Q: What does DFT (PBEsol) give for LaYTaNbO8 (C2)?
A: The hole mass (harmonic mean over directions) is 1.853 m_e and the energy of mixing from La2TaNbO8 and Y2TaNbO8 in the C2 structure is 11.71 meV/atom.

Q: What does MS1 give for BiNbO4 (bismuth orthoniobate) (C2/c, No. 15)?
A: The hole mass (harmonic mean over directions) is 0.716 m_e.

Q: What does OFR2 give for RbKCl2 (Fm-3m, No. 225)?
A: The hole mass (harmonic mean over directions) is 1.544 m_e.

Q: What does SOGGA give for CaB2F8 (C2/m, No. 12) (remark: doubtful)?
A: The hole mass (harmonic mean over directions) is 6.978 m_e.

Q: What does DFT (PBEsol) give for MgZn3SeTe3 (Pmm2) (remark: doubtful)?
A: The hole mass (harmonic mean over directions) is 0.242 m_e.

Q: What does r2SCAN+D3(BJ) give for a sheet of GaS2 (P-1) (3 layers)?
A: The hole mass (harmonic mean over directions) is 2.948 m_e.

Q: What does DFT (PBEsol) give for BeZn2SSe2 (Imm2, No. 44)?
A: The hole mass (harmonic mean over directions) is 0.328 m_e, the shear modulus (Hill average) is 36.59 GPa, the Young's modulus (Hill average) is 94.32 GPa, the Poisson's ratio (Hill average) is 0.289 and the longitudinal speed of sound in a polycrystal is 5.124 km/s.

Task: estimate the HLE16 result for MgGeF4 (P1, No. 1) (remark: doubtful).
Answer: hole mass (harmonic mean over directions) 4.747 m_e

Q: What does DFT (r2SCAN) give for GaAlSeS (P-3m1, No. 164)?
A: The hole mass (harmonic mean over directions) is 0.539 m_e.

Q: What does TASK give for MgHgS2 (R-3m, No. 166)?
A: The hole mass (harmonic mean over directions) is 1.135 m_e.

Task: estimate the r2SCAN+D3(BJ) result for In4TeSe2S (Pm).
Answer: hole mass (harmonic mean over directions) 0.253 m_e, shear modulus (Hill average) 13.54 GPa, Young's modulus (Hill average) 34.27 GPa and Poisson's ratio (Hill average) 0.265

Q: What does r2SCAN+D3(BJ) give for Ba3SiS3O2 (Cmm2, No. 35) (remark: doubtful)?
A: The hole mass (harmonic mean over directions) is 0.675 m_e.

Q: What does DFT (r2SCAN) give for MgPb2S2Se (P-3m1, No. 164)?
A: The hole mass (harmonic mean over directions) is 0.256 m_e.

Q: What does PBEsol+D3 give for Ba2N6BrCl (Pm) (remark: doubtful)?
A: The hole mass (harmonic mean over directions) is 6.628 m_e.

Q: What does DFT (r2SCAN) give for Mg3HgTe3Se (R3m, No. 160)?
A: The hole mass (harmonic mean over directions) is 0.343 m_e, the shear modulus (Hill average) is 14.46 GPa, the Young's modulus (Hill average) is 38.61 GPa, the energy of mixing from Mg3HgTe4 and Mg3HgSe4 in the P-43m structure is 9.539 meV/atom, the Poisson's ratio (Hill average) is 0.336 and the longitudinal speed of sound in a polycrystal is 3.512 km/s.

Q: What does DFT (r2SCAN) give for Ag2Zn4AlGaSe8 (Amm2, No. 38)?
A: The hole mass (harmonic mean over directions) is 0.351 m_e and the energy of mixing from AgZn2AlSe4 and AgZn2GaSe4 in the I-42m structure is 0.074 meV/atom.